r²SCAN predicts that TbFeAl [Amm2, #38] has a volume of 18.5 Å³ per atom. r²SCAN predicts that AlGe [F-43m, #216] has a volume of 24.1 Å³ per atom. LDA gives Zr5Sn3 [P63/mcm, #193] a volume of 21.6 Å³ per atom. r²SCAN predicts that HfTiC [C2/m] has a volume of 15.0 Å³ per atom. r2SCAN+rVV10 gives YNbGe [P4/nmm] a volume of 21.0 Å³ per atom. r²SCAN gives BiInTe [P21/m] a volume of 35.8 Å³ per atom. r2SCANh gives Sr8AlHf7N16 [C2/m] a volume of 14.1 Å³ per atom. r²SCAN predicts that Ta5Ga2C3 [R-3m, #166] has a volume of 13.5 Å³ per atom. rev-vdW-DF2 predicts that PdGa8Ge3Br32 [C2/m, #12] has a volume of 32.3 Å³ per atom. HSE06+D3 predicts that PbSnS2 [Pmc21, #26] has a volume of 24.0 Å³ per atom. r²SCAN predicts that Yb3Ge5 [P-62m, #189] has a volume of 21.4 Å³ per atom. r²SCAN gives NaBaAlH6 [P21/c, #14] a volume of 13.0 Å³ per atom. r²SCAN gives Ca26Hg(O2)27 [I4/mmm] a volume of 12.0 Å³ per atom. r2SCAN+rVV10 predicts that TaV3Se8 [P-6m2, #187] has a volume of 21.0 Å³ per atom. r²SCAN gives Fe2Co3Ge [P-3m1, #164] a volume of 11.6 Å³ per atom. r²SCAN gives PrNiSi2 [Cmcm, #63] a volume of 17.5 Å³ per atom. r²SCAN gives Ti4Al2CN [P-3m1, #164] a volume of 13.4 Å³ per atom. r2SCAN+U+rVV10 gives CrICl2 [C2/m] a volume of 26.4 Å³ per atom. r²SCAN gives RuPS [P21/c, #14] a volume of 15.2 Å³ per atom. r²SCAN gives LaAlTeO6 [P312] a volume of 13.0 Å³ per atom. r2SCAN+rVV10 predicts that PdTiTe2 [P21/c, #14] has a volume of 24.9 Å³ per atom. r²SCAN gives Fe8Ni [R-3] a volume of 11.6 Å³ per atom. r²SCAN gives NbCo2Al4 [R-3m, #166] a volume of 14.1 Å³ per atom. r²SCAN gives Ag2MgSiS4 [Pc] a volume of 21.7 Å³ per atom. r²SCAN gives Ca3Ga2Ge3 [Pnma, #62] a volume of 22.5 Å³ per atom. r²SCAN predicts that ScPd4In3 [I4/mmm, #139] has a volume of 17.4 Å³ per atom. r²SCAN predicts that Ni15Ti4O24 [Cm, #8] has a volume of 10.0 Å³ per atom. r2SCAN+rVV10 predicts that TiSnO4 [Cmmm, #65] has a volume of 11.2 Å³ per atom. r²SCAN gives Hf2CS MAX phase [P63/mmc, #194] a volume of 14.8 Å³ per atom. r²SCAN gives Pd13Ge2 [C2/m, #12] a volume of 14.9 Å³ per atom. r²SCAN predicts that VPd6Cd [P4/mmm, #123] has a volume of 15.1 Å³ per atom. r2SCAN+rVV10 predicts that CdSe [P63mc, #186] has a volume of 28.4 Å³ per atom.